Simulation summary

Compound, Space group, Method, Remark, Result
PdNa2C2, #164, HSEsol, -, enthalpy of formation 0.02 eV per atom
InNiSr3O6, #167, DFT (r2SCAN), the magnetic order is undecided, max. atomic moment 0.95 μ_B; μ_0M_s 0.08 T; absolute value of the spin polarization at E_F 100 %
Ce2LaCsBr10, #139, r²SCAN+U, the magnetic order is undecided, total magnetic moment per atom 0.14 μB/atom
LiZrPdTl, F-43m, evGW0, -, computed band-gap energy 0.74 eV
FeZrAs, #189, DFT-LDA, -, total magnetic moment per atom 0.00 μB/atom
K2NaLuF6, I4/m, hybrid DFT (HSE06), -, mean atomic volume 16.5 A^3/atom
Mn2AgF6, #146, r²SCAN+U, -, ρ_calc 4.52 g/cm³; formation energy ΔE_cp relative to the most competing phases 45 meV/atom
Au2ReNb2, #139, DFT (r2SCAN), -, shear elastic modulus 82 GPa; Young's modulus 221 GPa
Be2B6N7, #166, DFT (r2SCAN), -, compression modulus 323 GPa
Au7P10I, #162, an optimally tuned hybrid with spin-orbit coupling, -, computed band-gap energy 0.97 eV
ScThAs, #139, DFT (r2SCAN), -, max. atomic moment 0.41 μ_B; μ_0M_s 0.00 T; absolute value of the spin polarization at E_F 0.0 %; ferromagnetic stabilization energy relative to the lowest competing magnetic order -7 meV per magnetic atom
Ni8La8I3, #187, DFT (r2SCAN), -, mean atomic volume 27.2 A^3/atom